Simulation summary

1. ordered Cs0.5Li0.5Cl [P4/nmm, no. 129]: r²SCAN (remark: the crystal is unstable) oxidation potential vs. Li metal 3.91 V
2. LiF [P63/mmc]: r²SCAN (remark: the crystal is unstable) oxidation potential vs. Li metal 6.29 V
3. Li2O3Th [C2/c, no. 15]: r²SCAN (remark: the crystal is unstable) oxidation potential vs. Li metal 1.77 V, reduction potential vs. Li 0.11 V
4. CsLi2Cl3 [Immm]: r²SCAN (remark: the crystal is unstable) oxidation potential vs. Li metal 3.90 V